Computed values

Ta3W (Cmcm)
functional: r²SCAN
average volume of tantalum atoms by Bader partitioning: 16.5 Å³
average volume of tungsten atoms by Bader partitioning: 20.1 Å³

TaFeSr2O6 (P21/c)
functional: r²SCAN+U
average volume of strontium atoms by Bader partitioning: 15.8 Å³
average volume of iron atoms by Bader partitioning: 7.4 Å³
average volume of tantalum atoms by Bader partitioning: 8.8 Å³
average volume of oxygen atoms by Bader partitioning: 12.9 Å³

Ag2O (silver oxide) (Ibam)
functional: r²SCAN
average volume of silver atoms by Bader partitioning: 19.2 Å³
average volume of oxygen atoms by Bader partitioning: 11.2 Å³

ZnRh5Ca2P2 (P4/mbm)
functional: r²SCAN
average volume of calcium atoms by Bader partitioning: 11.7 Å³
average volume of rhodium atoms by Bader partitioning: 18.5 Å³
average volume of zinc atoms by Bader partitioning: 14.2 Å³
average volume of phosphorus atoms by Bader partitioning: 13.0 Å³

PdTa2S6 (C2/m)
functional: r²SCAN+rVV10
average volume of palladium atoms by Bader partitioning: 17.2 Å³
average volume of tantalum atoms by Bader partitioning: 11.7 Å³
average volume of sulfur atoms by Bader partitioning: 22.5 Å³

Cr6O11 (P-1)
functional: r²SCAN+U
average volume of chromium atoms by Bader partitioning: 7.1 Å³
average volume of oxygen atoms by Bader partitioning: 11.0 Å³

ilmenite-type lithium metaarsenate (R-3)
functional: r²SCAN
average volume of lithium atoms by Bader partitioning: 3.1 Å³
average volume of arsenic atoms by Bader partitioning: 5.9 Å³
average volume of oxygen atoms by Bader partitioning: 12.8 Å³

In3Sc2Ca (P4/mmm)
functional: r²SCAN
average volume of calcium atoms by Bader partitioning: 15.3 Å³
average volume of scandium atoms by Bader partitioning: 13.6 Å³
average volume of indium atoms by Bader partitioning: 34.2 Å³

IrRhY2Si2 (Pmc21)
functional: r²SCAN
average volume of yttrium atoms by Bader partitioning: 14.4 Å³
average volume of rhodium atoms by Bader partitioning: 21.5 Å³
average volume of iridium atoms by Bader partitioning: 24.5 Å³
average volume of silicon atoms by Bader partitioning: 16.4 Å³

Al5Ni2TaTi2 (P4/mbm)
functional: r²SCAN
average volume of titanium atoms by Bader partitioning: 11.3 Å³
average volume of tantalum atoms by Bader partitioning: 23.3 Å³
average volume of nickel atoms by Bader partitioning: 22.4 Å³
average volume of aluminum atoms by Bader partitioning: 11.2 Å³

C24H38N4NiO4P2S4 (P-1)
functional: r²SCAN+rVV10
average volume of sulfur atoms by Bader partitioning: 31.9 Å³

Ga5FeHf (P4/mmm)
functional: r²SCAN
average volume of hafnium atoms by Bader partitioning: 14.6 Å³
average volume of iron atoms by Bader partitioning: 12.9 Å³
average volume of gallium atoms by Bader partitioning: 16.8 Å³

Mg4Rh (Pbam)
functional: r²SCAN
average volume of magnesium atoms by Bader partitioning: 10.0 Å³
average volume of rhodium atoms by Bader partitioning: 60.4 Å³

Sc4Y2S9 (P-3c1)
functional: r²SCAN
average volume of yttrium atoms by Bader partitioning: 14.6 Å³
average volume of scandium atoms by Bader partitioning: 10.3 Å³
average volume of sulfur atoms by Bader partitioning: 29.7 Å³

Ga2CuBa3 (C2/c)
functional: r²SCAN
average volume of barium atoms by Bader partitioning: 33.9 Å³
average volume of copper atoms by Bader partitioning: 28.9 Å³
average volume of gallium atoms by Bader partitioning: 34.7 Å³

ZrGd3O (Pm-3m)
functional: r²SCAN
average volume of gadolinium atoms by Bader partitioning: 23.2 Å³
average volume of zirconium atoms by Bader partitioning: 36.1 Å³
average volume of oxygen atoms by Bader partitioning: 12.5 Å³